DFT results

formula & symmetry & system & theory & surface energy per unit area [J/m²] \\
\hline
Mg3ZnO4 & Pm-3m & (310) surface & r²SCAN & 1.48 \\